Simulation summary

Compound  Space group  Case  Functional  Remark  Calculated VBM–CBM gap [eV]
RbBrCl2  R-3m, #166  +1% equibiaxial strain in (0001)  PBEsol  -  2.2
Sr2Ni2As2N  C2/m  +2% uniaxial strain along [001]  HISS  -  0.0
ilmenite-type TiNiO3  -  uniaxial strain ∥ [0001]: -2%  HSE06  -  4.1
ZnCd2MgSe4  P-42m, #111  -  HSEsol  -  2.1
alpha-PbCsBr3  -  -  GW (G₀W₀@PBE)  -  2.6
Sb5P  -  2D slab  r2SCAN  doubtful: it relaxed to a cell whose proportions differ from the given one's by over 8%  0.6
alpha-O  C2/m, #12  -1.5% equibiaxial strain in (100)  HSE06+D3(BJ)  -  4.1
Ti6GeSb  Pm-3, #200  -  PBEsol+DMFT  -  0.0
In4S4TeSe  Cm, #8  -  HSE06+D3  -  0.6
C16H4Cl4N4  P-1, #2  under an applied pressure of 1 GPa  DD-PBE0  -  2.8
CoCr4Zr  P4/mmm, #123  -  PBEsol+SOC  doubtful  0.0
ordered ZnS0.5Se0.5  Cm, #8  -  r²SCAN+D4  -  2.0